bare Si0.5Ge0.5(100), with buckled dimers (p(2×2)), etch step (*Ge)2(*SiF)GeF → the surface without it + GeF2(g) (GeF2 leaving, with its neighbour's F; once the site has reacted with 1 F2), 1.22 nm² cell; RPBE//r2SCAN+rVV10 (remark: r2SCAN+rVV10 missed its lab check on desorption; for the first to leave a perfect terrace; one random arrangement of the alloy; other bonds change too); net energy change of the reaction ending in isolated products 3.37 eV; energy required to desorb the volatile reaction product 0.32 eV
α-cristobalite SiO2(101) with 4.9 single silanols per nm², reaction O-H* + SiCl4 + MeNH2 → O-SiCl3* + MeNH2·HCl (first ligand exchange), 1.63 nm² cell; transition-state theory on rev-vdW-DF2//r2SCAN+rVV10 (remark: r2SCAN+rVV10 missed its lab check on barriers); log10(k_f/s⁻¹) at 100 °C starting from the adsorbed pre-reaction complex 5.8; log10(k_f/s⁻¹) at 200 °C starting from the adsorbed pre-reaction complex 6.9; log10(k_f/s⁻¹) at 300 °C starting from the adsorbed pre-reaction complex 7.7; log10(k_f/s⁻¹) at 400 °C starting from the adsorbed pre-reaction complex 8.2
chlorine-passivated Si(100)-2×1 surface with one chlorine atom on each dimer atom, etch step Cl2(g) → Cl (on the site's neighbour Si) + Cl (on the site's own Si), with the surface's Si-Si parted (the first reaction of Cl2 near the Si-Si back bond of (*O)(*Si)(*SiCl)SiCl; O inserted in one of its back bonds), 1.18 nm² supercell; rev-vdW-DF2//r2SCAN+rVV10 (remark: r2SCAN+rVV10 missed its lab check on barriers; another bond may react more easily); energy barrier from the adsorbed reactants to the transition state 0.46 eV; relative TS energy (separated reactants = 0) 0.25 eV; ΔE‡_rev 2.45 eV; largest energy rise from any state to a later one on the reaction profile (overall barrier) 0.46 eV
TaCl5 on fluorinated β-Ga2O3(010) (2.9 terminal F and 8.7 bridging F per nm²), coverage 0.73 × 10¹⁴ cm⁻², molecular state; r2SCAN+rVV10 (remark: the surface is metastable, as it has a lower form); net QTAIM charge of the adsorbate 0.18 e; vacuum energy level shift on adsorption -0.78 eV
Al1 C1 V2 (space group P63/mmc, No. 194), MAX-phase structure under uniaxial tensile stress along [10-10], lateral and shear stresses relaxed to zero; r²SCAN; stiffness of the softest long-wavelength acoustic mode at a tensile strain of 22.5% 13.6 GPa
a-HfO2 with OH coverage of 6.7 nm⁻², surface O atom (bonded to H and Hf, and to Ta of the adsorbate; 0.2 Å above the adsorbate-free surface's top heavy atom) beside the adsorbed product of the step O-H* + Ta(NtBu)(NEt2)3 → O-Ta(NtBu)(NEt2)2* + HNEt2, surface coverage 0.84 nm⁻²; r2SCAN+rVV10 (remark: one small patch, and a learned potential made the glass; the product may have lower forms); bond length d(O-H) 0.96 Å; bond length d(O-Hf) 2.11 Å; substrate–adsorbate bond distance d(O–Ta) 2.19 Å
amorphous phase of In-Ga-Zn-O with 2:1:2 cation stoichiometry, In atom (bonded to 5 O; 3.67 Å from the defect) at interstitial H (charge +1; as a hydroxyl; nearest metals Zn at 2.5 Å, Zn at 2.5 Å, Ga at 2.5 Å, In at 2.7 Å and In at 3.2 Å); r²SCAN (remark: not checked against measurements; a learned potential made the glass; without the cell's charged background, about 0.2 eV higher per unit of positive charge; with the core hole its sign may differ); ΔE_B(In 1s, initial state) with respect to the pristine-film In average -0.23 eV; change in the atom's initial-state In 1s binding energy on introducing the defect -0.02 eV
gaseous Ga(O2CH)2, name: bis(formato)gallium; binary-encounter-Bethe (BEB) theory on G0W0 levels//ωB97X-D3(BJ) (remark: this method missed its lab check); σ_max (total electron-impact ionization) 13.0 Å²
the reaction AlH3(N(CH3)3)* → AlH3* + N(CH3)3* on Al-terminated RuAl(100) precovered with 13.0 F per nm², 1.07 nm² cell; optB88-vdW//rev-vdW-DF2 (remark: the same calculation in rev-vdW-DF2 missed its lab check on clean surfaces' barriers; the layer rearranges into a higher form than its reference, and a lower one may exist; an adsorbed state may be short-lived; the surface itself rearranges; only an estimate, as no saddle converged); activation energy from the adsorbed reactant 1.47 eV
adsorbate-free Co(0001), N atom (bonded to 2 N, and to Co of the surface) of intact adsorbed benzotriazole, surface coverage 1.19 nm⁻²; r2SCAN+rVV10; shortest N–N bond 1.36 Å; d_max(N–N) 1.40 Å; d(N–Co_surf) 2.09 Å; Δz above the uppermost heavy atom of the adsorbate-free surface 2.1 Å
Ga1 N1, Rh in an interstitial position (Rh_i), charge +2, spin 1/2, about Cs symmetry, nucleus: Ga with 4 N at 1.82 to 2.07 Å and 1 Rh at 2.29 Å, 2.29 Å from the atom with the most spin; r2SCAN on HSE06 geometries (remark: the isotropic part lacks core polarization; in a test radical the isotropic part was over 25% off the all-electron value); isotropic hyperfine parameter a(⁶⁹Ga) -23.8 MHz; dipolar hyperfine coupling T(⁶⁹Ga) (A∥ = A_iso + 2T) 1.35 MHz
hydroxylated monoclinic ZrO2 (-111) facet with 4.5 μ-OH groups per nm², N atom (in C12H29N3Ta; bonded to 2 C and Ta; N-C 1.46 to 1.47 Å, N-Ta 2.02 Å) of the adsorbed product of the step O-H* + Ta(NtBu)(NEt2)3 → O-Ta(NtBu)(NEt2)2* + HNEt2, surface coverage 0.75 nm⁻²; HSE06 ΔSCF on r2SCAN+rVV10 geometries (remark: not checked against measurements; the product may have lower forms); core-level nitrogen 1s binding-energy shift relative to N bonded to 2 C and Ta in gaseous Ta(NtBu)(NEt2)3 -0.50 eV